We ran r2SCAN on CrSi (space group P213) and found that its shear modulus is 106 GPa and its Young's modulus is 259 GPa. Measurements on it find a Young's modulus of 269.78 GPa.

When TiFeGe (space group No. 62) (non-spin-polarized) is calculated with r2SCAN, the shear modulus is 83 GPa and the Young's modulus is 215 GPa.

When ThMgSi (space group No. 139) is calculated with r2SCAN, the shear modulus is 56.6 GPa.

We ran r2SCAN+rVV10 on Ba3AgZnP3 (space group No. 11) and found that its shear modulus is 29 GPa and its Young's modulus is 72 GPa.

When Lu3ZnN (space group Pm-3m) is calculated with r2SCAN, the shear modulus is 80 GPa and the Young's modulus is 190 GPa.

When TlMnF4 (space group No. 15) is calculated with r2SCAN+rVV10, the shear modulus is 19 GPa and the Young's modulus is 50 GPa.

When Tl2PS3 (space group No. 2) (non-spin-polarized) is calculated with r2SCAN+rVV10, the shear modulus is 8 GPa and the Young's modulus is 22 GPa.

When Mg6Bi2PN (space group No. 225) is calculated with r2SCAN+rVV10, the shear modulus is 43 GPa and the Young's modulus is 106 GPa.